Computed values

Task: estimate the DFT-r2SCAN result for Bi2SnRh7Te2 (space group C2/m).
Answer: Te 5p contribution to N(EF) in states per eV per Te atom 0.35

Q: What does DFT-r2SCAN give for Ga3Rh2Sc2 (space group C2/m)?
A: The interband part of Im ε(ω) at a photon energy of 0.5 eV is 63, the interband part of Im ε(ω) at a photon energy of 0.75 eV is 43, the interband part of Im ε(ω) at a photon energy of 1 eV is 35, the interband part of Im ε(ω) at a photon energy of 1.25 eV is 27, the interband part of Im ε(ω) at a photon energy of 1.5 eV is 20 and the interband part of Im ε(ω) at a photon energy of 2 eV is 14.

Q: What does DFT-r2SCAN give for ScAg2Ga (space group F-43m)?
A: The interband part of Im ε(ω) at a photon energy of 0.5 eV is 21, the interband part of Im ε(ω) at a photon energy of 0.75 eV is 18, the interband part of Im ε(ω) at a photon energy of 1 eV is 25, the interband part of Im ε(ω) at a photon energy of 1.25 eV is 36, the interband part of Im ε(ω) at a photon energy of 1.5 eV is 27 and the interband part of Im ε(ω) at a photon energy of 2 eV is 12.

Q: What does DFT-r2SCAN give for Ca3TeO4Br2 (space group Amm2)?
A: The tellurium electric field gradient (Vzz) is -40.7 ×10²¹ V/m², the ηQ(Te) is 0.00, the oxygen electric field gradient (Vzz) is 9.42 ×10²¹ V/m², the ηQ(O) is 0.42, the magnitude of CQ(O) is 5.83 MHz and the highest nuclear quadrupole resonance frequency of oxygen is 1.69 MHz.

Q: What does r2SCAN+rVV10 give for K2BH4 (space group P2_1/m)?
A: The average volume per atom is 21 A^3/atom.

Task: estimate the DFT-HSE06 result for C26H34Br4Ru2 (space group P-1).
Answer: calculated smallest direct band-gap energy Eg,dir 3.47 eV and calculated E_gap with SO coupling 3.36 eV

Task: estimate the DFT-r2SCAN result for MgMn2Ni9 (space group P4/mmm).
Answer: magnitude of CQ(Mn) 1.73 MHz and highest nuclear quadrupole resonance frequency of manganese 0.519 MHz

Q: What does DFT-r2SCAN give for LaCo4Ge4 (space group I4/m)?
A: The ρλ along the worst axis is 29.8 ×10⁻¹⁶ Ω m².